First-principles data

formula  system  method  remark  TS bond length of the reacting H–C pair [angstrom]  TS bond length of the reacting Hf–O pair [angstrom]  TS bond length of the reacting O–H pair [angstrom]  TS bond length of the reacting Hf–C pair [angstrom]
a-HfO2 with an OH site density of 6.7 sites/nm²  reaction O-H* + HfCp2Me2 → O-Hf(C5H5)2Me* + CH4 (HfCp2Me2 = bis(cyclopentadienyl)dimethylhafnium) at a full inhibitor layer of trimethoxy(propyl)silane (bound by Si(nPr)(OMe)3 + H* → SiC5H13O2* + CH4O; 2.5 per nm²), less one molecule per cell,, surface cell area 1.19 nm²  r2SCAN+rVV10  one patch of a glass that a learned potential made  1.50  2.16  1.09  2.68
a-SiO2 with an OH site density of 4.1 sites/nm²  reaction O-H* + HfCp2Me2 → O-Hf(C5H5)2Me* + CH4 (HfCp2Me2 = bis(cyclopentadienyl)dimethylhafnium) at a full inhibitor layer of bis(dimethylamino)dimethylsilane (bound by SiMe2(NMe2)2 + H* → SiC4H12N* + C2H7N; 2.1 per nm²), surface cell area 1.45 nm²  r2SCAN+rVV10  one patch of a glass that a learned potential made; the slab has a lower form  1.46  2.59  1.13  2.49